compound, space group, case, method, remark, result
FeNi7, "Fm-3m, #225", keeping the FePd7 lattice, PBEsol, without LO-TO splitting, top zone-centre optical mode 113 1/cm
Pb2CdSnS4, "R-3m, #166", -, LDA, doubtful: it includes the strain energy of another functional's geometry, E_f -0.57 eV per atom